First-principles data

Compound; Space group; System; Functional; Remark; Result
reaction Ir(cod)Cp(g) + 2 chd(g) → Ir(s) + 3 C6H6(g) + 7/2 C2H2(g) + 4 H2(g); -; chd: 1,3-cyclohexadiene, cod: 1,5-cyclooctadiene; ωB97M-V with measured sublimation enthalpies; this method missed its lab check; heat of reaction at 298 K (ΔH) 6.75 eV
monoclinic HfO₂; -; nearest-neighbor Sr_Hf–Zr_Hf pair, charge -1, spin 1/2, about C1 symmetry, nucleus: Hf with 7 O at 1.97 to 2.28 Å, 2.1 Å from the atom with the most spin; r2SCAN on HSE06 geometries; -; integrated spin magnetization in the atom's Voronoi volume -0.011 electrons
a-In-Zn-O (cation ratio In:Zn = 2:1); -; "O atom (bonded to 2 In and 2 Zn; 2.92 Å from the defect) at interstitial H (charge -1; as H on metal; nearest metals Zn at 1.8 Å, In at 1.9 Å, Zn at 2.3 Å, Zn at 2.9 Å and In at 3.5 Å)"; HSE06 on r2SCAN geometries; "such values missed their lab check; a learned potential made the glass; usually not the lowest form at this charge"; ¹⁷O QCC (C_Q) 0.75 MHz
bixbyite In2O3; Ia-3; N on O's site next to a vacancy of In, on the In site with 6 O neighbours at a mean 2.19 Å, net spin 1 μB at charge +1 and 2 μB at charge 0, in a metastable form at charge +1; DD-r2SCAN; "one charge is never the lowest (negative U); such values missed their lab check"; "reorganisation energy λ for q = +1, starting at the q = 0 equilibrium geometry 1.48 eV; Huang–Rhys factor for lattice relaxation after the charge-state change 0 → +1, evaluated in charge state +1 55; effective mode energy in charge state +1, one-dimensional +1/0 configuration coordinate 24 meV; effective mode energy in charge state 0, one-dimensional +1/0 configuration coordinate 27 meV"
α-cristobalite SiO₂(101) with 4.9 Si-H per nm²; -; etch step (*O)3SiH + HF(g) + H2O(g) → (*O)2SiHF + *OH + H2O(g) (HF breaking the Si-O back bond, with H2O as the proton's relay), cell area 1.63 nm²; HSE06-D3(BJ)//r2SCAN+rVV10 with a CCSD(T) cluster correction; not checked against measurements; "co-adsorption energy of the two reactant molecules (negative if bound) -0.69 eV; overall reaction energy (isolated reactants to isolated products) 0.14 eV; reaction energy ΔE_r (free reactants to adsorbed products, desorption excluded) -0.30 eV"
gaseous SnCl(OH)3; -; name: chlorotrihydroxotin; binary-encounter-Bethe (BEB) theory on G0W0 levels//ωB97X-D3(BJ); not checked against measurements; electron ionization (EI) cross-section peak energy 82 eV
reaction Co(Me-amd)2* + H* → Co(Me-amd)* + HMe-amd* on Si-terminated CoSi2(111) precovered with 8.1 H per nm²; -; 1.49 nm² cell, HMe-amd: N,N'-dimethylacetamidine, Me-amd: N,N'-dimethylacetamidinate; harmonic transition-state theory on RPBE//rev-vdW-DF2; "it may split as it lands; the layer has a lower arrangement that the search missed; may be too fast, as any rise to the separated fragments isn't counted"; "log10 of the forward rate constant in site⁻¹ s⁻¹ at 200 °C and unit coverages 0.1; log10 of the forward rate constant in site⁻¹ s⁻¹ at 300 °C and unit coverages 2.3; log10 of the forward rate constant in site⁻¹ s⁻¹ at 400 °C and unit coverages 3.9"
SH/H-terminated Ge(100)-(2×1) (one of each per dimer, all SH on the same side of the dimer row); -; "gain peak (mostly the antisymmetric deformation of CH3 bonded to N; the higher in wavenumber of 2 such) in the infrared difference spectrum (after less before, reacting groups only, field normal to the surface, 20 cm-1 line width) of the step S-H* + Hf(NMe2)4 → S-Hf(NMe2)3* + HNMe2, 1.3 nm² surface cell"; r2SCAN+rVV10; "not checked against measurements; the product may have lower forms"; IR intensity gain per cell, expressed as a single line of equal peak height 9.4 km/mol